Calculated properties

We ran PET-OMAD-S (machine-learned potential) on a neutral Ga-on-P antisite in trigonal ordered In0.5Ga0.5P0.25As0.75 in P3m1 (32-atom supercell, referenced to the pure elements) and found that its defect formation energy is 1.7 eV. We ran vdW-DF3-opt1 on a neutral Ca-on-Au antisite in rhombohedral AuBiCa in R-3m (24-atom supercell, referenced to the pure elements) (remark: doubtful: it includes the strain energy of another functional's geometry) and found that its defect formation energy is 0.1 eV.